Computed values

crystal; space group; case; method; remark; result
Fe2CoNi8; C2/m; -; DFT-PBEsol; -; "a 12.53 Å; b-axis length 3.469 Å; c 5.516 Å; crystallographic density Dx 9.198 g/cc; avg. NN distance rNN 2.444 Å; lattice angle β of the conventional cell 105.4 °"
ZrAuSb; Pnma; -; MS-B86bl; -; average DOS within approximately ±0.4 eV of the Fermi level 0.425 states/eV per atom
CoCuIn; I4mm; -; optB88-vdW; -; "average DOS within approximately ±0.2 eV of the Fermi level 0.707 states/eV per atom; mean Fermi velocity ⟨vF⟩ 2.933 10⁵ m/s"
ordered Hf0.125Ti0.875O2; P1; -1% axial strain in the [001] direction; DFT-HSE06; -; calculated energy band gap 3.92 eV
ZrCrAl6; P4/mmm; -; DFT-r2SCAN; doubtful; "G_Hill 90.53 GPa; aggregate Young's modulus Y (VRH) 211.3 GPa; C11 197.5 GPa; C12 74.68 GPa; C13 46.76 GPa; C33 221.2 GPa"
Sc4TiCd5; P4/mmm; -; DFT-r2SCAN; -; net magnetic moment μ 0.16 μB per atom
Ag3HfF7; Cm; +1.2% axial strain in the [100] direction; DFT (LDA); -; calculated lowest direct band-gap energy E_dir 1.478 eV
RbErS2; R-3m; +2% axial strain in the [1-100] direction; DFT-PBEsol; -; net magnetic moment μ 0.75 μB per atom
ordered In0.6Al0.4P0.8Sb0.2; R3m; -; DFT-HSE06; -; calculated energy band gap 1.07 eV
PtZr3S6Se2; R-3m; -; vdW-DF2; -; "G_Hill 21.91 GPa; aggregate Young's modulus Y (VRH) 55.39 GPa; C11 73.17 GPa; C12 23.40 GPa; C13 21.22 GPa"
CoAg3Ti3Al; C222; -; DFT-PBEsol; -; formation energy per atom 0.02 eV atom⁻¹
BeTiIrAl; F-43m; -; mBJ+SOC; -; directionally averaged hole effective mass (harmonic mean) 0.692 m_e